[HSE06] absorbed moisture (a single H2O, molecular or as two -OH groups) in low-density amorphous InGaZnO₄ at 4.75 g/cc, Fermi level at the conduction band minimum, against water vapour (remark: a learned potential made the glass; not checked against measurements, and a related check on crystals missed; without dispersion): standard deviation over sites beside voids of the formation energy (charge 0, as two hydroxyls) = 0.41 eV, standard deviation over sites beside voids of the formation energy (charge 0, as a whole molecule) = 0.22 eV
[DD-PBE0] an interstitial N2 molecule in amorphous In-Ga-Zn oxide (In:Ga:Zn = 5:1:3), Fermi level at the conduction band minimum, against N2 gas (remark: a learned potential made the glass; not checked against measurements; without dispersion): standard deviation over sites beside voids of the formation energy (charge 0) = 0.55 eV
[r²SCAN] interstitially incorporated H₂ molecule in amorphous indium-zinc oxide (In:Zn molar ratio of 5:1), ε_F at the CBM, chemical potential taken from H₂ gas (remark: a learned potential made the glass; not checked against measurements): standard deviation over sites beside voids of the formation energy (charge 0, where H2 stays whole) = 0.14 eV
[HSE06 (relaxed in HSE06)] H₂_i molecule in a-In-Ga-Zn-O at an In:Ga:Zn atomic ratio of 1:3:6, ε_F at the CBM, chemical potential taken from H₂ gas (remark: a learned potential made the glass; not checked against measurements): standard deviation over sites beside voids of the formation energy (charge 0, where H2 stays whole) = 0.11 eV
[HISS] O₂_i molecule in a-In-Ga-Zn-O at an In:Ga:Zn atomic ratio of 4:2:3, ε_F at the CBM, chemical potential taken from O₂ gas (remark: a learned potential made the glass; not checked against measurements, and a related check on crystals missed; without dispersion): standard deviation over sites beside voids of the formation energy (charge -1) = 0.50 eV, standard deviation over sites beside voids of the formation energy (charge -2) = 0.73 eV, standard deviation over sites beside voids of the formation energy (charge 0) = 0.39 eV
[HSE06] N₂_i molecule in a-In-Ga-Zn-O at an In:Ga:Zn atomic ratio of 5:1:6, ε_F at the CBM, chemical potential taken from N₂ gas (remark: a learned potential made the glass; not checked against measurements; without dispersion): standard deviation over sites beside voids of the formation energy (charge 0) = 0.30 eV
[HISS] an interstitial N2 molecule in amorphous In-Ga-Zn oxide (In:Ga:Zn = 2:1:2), Fermi level at the conduction band minimum, against N2 gas (remark: a learned potential made the glass; not checked against measurements; without dispersion): standard deviation over sites beside voids of the formation energy (charge 0) = 0.51 eV
[HSE06] one extra H2O molecule (intact or dissociated into two OH groups) in amorphous In-Ga-Zn-O (In:Ga:Zn = 2:1:3), Fermi level at the conduction band minimum, against water vapour (remark: a learned potential made the glass; not checked against measurements, and a related check on crystals missed; without dispersion): standard deviation over sites beside voids of the formation energy (charge 0, as two hydroxyls) = 0.32 eV, standard deviation over sites beside voids of the formation energy (charge 0, as a whole molecule) = 0.36 eV
[HISS] H₂_i molecule in a-In-Ga-Zn-O at an In:Ga:Zn atomic ratio of 1:3:2, ε_F at the CBM, chemical potential taken from H₂ gas (remark: a learned potential made the glass; not checked against measurements): standard deviation over sites beside voids of the formation energy (charge 0, where H2 stays whole) = 0.09 eV
[HISS] one extra H2O molecule (intact or dissociated into two OH groups) in amorphous In-Ga-Zn-O (In:Ga:Zn = 2:1:1), Fermi level at the conduction band minimum, against water vapour (remark: a learned potential made the glass; not checked against measurements, and a related check on crystals missed; without dispersion): standard deviation over sites beside voids of the formation energy (charge 0, as two hydroxyls) = 0.36 eV, standard deviation over sites beside voids of the formation energy (charge 0, as a whole molecule) = 0.45 eV
[r²SCAN] N₂_i molecule in a-In-Ga-Zn-O at an In:Ga:Zn atomic ratio of 1:2:1, ε_F at the CBM, chemical potential taken from N₂ gas (remark: a learned potential made the glass; not checked against measurements; without dispersion): standard deviation over sites beside voids of the formation energy (charge 0) = 0.26 eV
[HSE06] O₂_i molecule in a-In-Ga-Zn-O at an In:Ga:Zn atomic ratio of 2:3:1, ε_F at the CBM, chemical potential taken from O₂ gas (remark: a learned potential made the glass; not checked against measurements, and a related check on crystals missed; without dispersion): standard deviation over sites beside voids of the formation energy (charge 0) = 0.41 eV, standard deviation over sites beside voids of the formation energy (charge -1) = 0.36 eV, standard deviation over sites beside voids of the formation energy (charge -2) = 0.28 eV
[DD-PBE0] interstitially incorporated H₂ molecule in amorphous indium-gallium oxide (In:Ga molar ratio of 2:1), ε_F at the CBM, chemical potential taken from H₂ gas (remark: a learned potential made the glass; not checked against measurements): standard deviation over sites beside voids of the formation energy (charge 0, where H2 stays whole) = 0.12 eV
[HISS] interstitially incorporated H₂ molecule in amorphous gallium-zinc oxide (Ga:Zn molar ratio of 2:1), ε_F at the CBM, chemical potential taken from H₂ gas (remark: a learned potential made the glass; not checked against measurements): standard deviation over sites beside voids of the formation energy (charge 0, where H2 stays whole) = 0.10 eV
[HSE06] an interstitial N2 molecule in amorphous In-Ga-Zn oxide (In:Ga:Zn = 3:2:1), Fermi level at the conduction band minimum, against N2 gas (remark: a learned potential made the glass; not checked against measurements; without dispersion): standard deviation over sites beside voids of the formation energy (charge 0) = 0.46 eV
[HSE06] molecular N₂ interstitial defect in a-Ga₂O₃, ε_F at the CBM, chemical potential taken from N₂ gas (remark: a learned potential made the glass; not checked against measurements; without dispersion): standard deviation over sites beside voids of the formation energy (charge 0) = 0.61 eV